ordered Ba0.5Sr0.5C2 [P-1] was studied in r2SCAN, where its electron effective mass equals 0.53 m_0.
Within r2SCAN, ordered PtS0.5Se0.5 [P-4m2] (-3% axial strain in the [110] direction) is found to have a wavenumber of the lowest-lying optical phonon at the Brillouin zone centre (negative if imaginary) of 97.74 1/cm.
HfTi2S6 [P-31m] (-1.5% biaxial strain in the (0001) plane) was studied in vdW-DF-cx, where its cell volume per atom equals 19.2 Å³/atom.
Within r2SCAN, Ag2CdGeTe3Se [Cm] is found to have a maximum zone-centre phonon frequency ω_max of the modelled cell of 239.0 1/cm and a formation energy referenced to the I-42m phases of Ag2CdGeTe4 and Ag2CdGeSe4 of 6.299 meV atom⁻¹.